Computed values

Crystal; Theory; Remark; Result
single W adatom on 1 ML pseudomorphic Zn/Cu(111); transition-state theory on RPBE; "not checked against measurements; the adatom is metastable, as it's lower once it enters or rearranges the surface; functionals disagree on its spin; the added element's arrangement is assumed; the prefactor is assumed, and may be tenfold off"; "rate per path of hopping in the easiest direction (25 °C) 87 s⁻¹; rate per path of hopping in the easiest direction (100 °C) 17000 s⁻¹; rate per path of hopping in the easiest direction (250 °C) 7.1e+06 s⁻¹; rate per path of hopping in the easiest direction (400 °C) 2.2e+08 s⁻¹"
individual Cr atom on the (111) surface of Pt; transition-state theory on PBEsol with r2SCAN+rVV10's prefactor; "the same calculation in r2SCAN+rVV10 missed its lab check on barriers; only a scale, as the barrier is under 3 kT"; rate per path of hopping in the easiest direction (400 °C) 2.1e+11 s⁻¹